Simulation summary

With r²SCAN with HSE06 band edges, we obtain for an aluminum-on-tin substitution in strontium orthostannate in Cmce, #64 (remark: further charges may be stable) a transition level above valence band (0/-1) of 1.48 eV and a transition level below conduction band (0/-1) of 3.13 eV.
With r²SCAN, we obtain for the vacancy–hafnium complex (Vac_{N}–Hf_{Si}) in beta-silicon nitride in P63/m, #176 a transition level above valence band (+3/+1) of -0.36 eV, a transition level above valence band (+1/0) of 1.54 eV, a transition level above valence band (0/-1) of 2.41 eV, a transition level above valence band (-1/-2) of 4.18 eV and a transition level above valence band (-2/-3) of 4.84 eV.
With DD-RSH-CAM, we obtain for a selenium vacancy defect in Ag2Al2SeS3 in C2, #5 a transition level above valence band (+2/0) of 1.60 eV, a transition level below conduction band (+2/0) of 1.97 eV, a transition level above valence band (0/-1) of 2.74 eV, a transition level below conduction band (0/-1) of 0.83 eV, a transition level above valence band (-1/-2) of 3.37 eV and a transition level below conduction band (-1/-2) of 0.20 eV.
Calculations on a nitrogen-on-oxygen substitution in lanthanum copper oxysulfide in P4/nmm, #129 with HSE06 yield a transition level above valence band (0/-1) of 0.04 eV and a transition level below conduction band (0/-1) of 2.85 eV.
Calculations on an erbium-on-copper substitution in CZTS in Pmn21, #31 with r²SCAN with HSE06 band edges (remark: further charges may be stable; 4f levels left out) yield a transition level above valence band (+2/0) of 0.61 eV and a transition level below conduction band (+2/0) of 0.61 eV.
Calculations on Si on Sb's site in Ca2ScSbO6 in P21/c with r²SCAN with HSE06 band edges (remark: further charges may be stable) yield a transition level above valence band (0/-1) of 1.60 eV and a transition level below conduction band (0/-1) of 4.18 eV.
Calculations on a europium-on-lanthanum substitution in double perovskite La2ZnPtO6 with r²SCAN with HSE06 band edges yield a transition level above valence band (0/-1) of 2.24 eV and a transition level below conduction band (0/-1) of 1.10 eV.
With HSE06, we obtain for the hafnium–hafnium complex (Hf_{Al}–Hf_{Al}) in theta-aluminum oxide in C2/m, #12 a transition level above valence band (+2/+1) of 4.73 eV, a transition level below conduction band (+2/+1) of 1.84 eV, a transition level above valence band (+1/0) of 5.22 eV and a transition level below conduction band (+1/0) of 1.34 eV.
Calculations on a niobium-on-titanium substitution in normal spinel magnesium orthotitanate with DD-RSH-CAM yield a transition level above valence band (+1/0) of 5.66 eV, a transition level below conduction band (+1/0) of 2.64 eV, a transition level above valence band (0/-1) of 6.78 eV and a transition level below conduction band (0/-1) of 1.52 eV.
Calculations on the vacancy–fluorine complex (Vac_{Ge}–F_{O}) in rutile germania in P42/mnm, #136 with PBE0 (remark: the host may rearrange around F_O–v_Ge(0); F_O–v_Ge can rearrange into a lower defect) yield a transition level above valence band (0/-2) of 1.87 eV.
Calculations on antisite zinc on the strontium sublattice in Sr3ZnPtO6 in R-3c, #167 with r²SCAN with HSE06 band edges (remark: further charges may be stable) yield a transition level above valence band (+1/0) of 0.58 eV and a transition level below conduction band (+1/0) of 3.81 eV.
Calculations on Gd on Nb's site in GaNbO4 in C2/m with HSE06 (remark: 4f levels left out) yield a transition level above valence band (-1/-2) of 2.17 eV and a transition level below conduction band (-1/-2) of 2.95 eV.